Compound  Space group  System  Functional  Remark  Specific surface energy [J/m²]
Na9Ag3BiNb3O16(11-20) surface  R3m  -  DFT-r2SCAN  -  0.9
Sr2SnGeO6  I4/m  (100) surface  DFT-r2SCAN  -  1.3
TaW2Mo2(01-12) surface  R-3m  -  DFT-r2SCAN  -  3.5
TlAlAs2(102) surface  I-42d  -  DFT-r2SCAN  -  0.6
Ho3Pt2(001) surface  P4/mbm  -  DFT-r2SCAN  -  1.2
Ge3TeSe2  Pnma  (100) surface  DFT-r2SCAN  -  0.1
CuAu3Be4  R3  (0001) surface  DFT-r2SCAN  -  1.3
Pb3Zr6N4(0001) surface  P-6m2  -  DFT-r2SCAN  -  0.1
CaY3CuAu3Si4(111) surface  C2/m  -  DFT-r2SCAN  -  1.2
Cu2MgSnSe4  I-4  (110) surface  DFT-r2SCAN  -  0.8
lanthanum rhodate(210) surface  Pnma  -  DFT-PBEsol  -  1.5
Ca8Mn15CoP16(11-1) surface  P1  -  DFT-r2SCAN  -  1.1
NbFeBeAl(110) surface  F-43m  nonmagnetic calculation  DFT-r2SCAN  -  2.6
ZnGa5HfN7  C222  (071) surface  DFT-r2SCAN  -  1.9
Tl4AlBr3Cl4(30-31) surface  P6_3  -  r2SCAN+rVV10  perhaps lowered by a distortion  0.2
Zr3TiWMnGe3(015) surface  Immm  -  DFT-r2SCAN  -  1.9